Simulation summary

compound; symmetry; case; method; remark; result
Cs2ScI5; No. 123; under uniaxial strain of -1.5% in the [001] direction; HSE06; doubtful; conduction-band effective mass 2.24 m_e
K2TaNbO6; No. 8; -; RPA@r²SCAN; -; formation energy per atom -2.8 eV per atom
TaNbPd6; P21/m; at 8 GPa; PBEsol; -; calculated E_gap 0.0 eV
BaZrN2; No. 166; +1.6% isotropic strain within the (10-10) plane; PBEsol; doubtful: the average over energy may be far from the value at the Fermi level itself, and can even change the other way; electronic density of states near the Fermi level (within about 0.2 eV) 0.186 states/eV per atom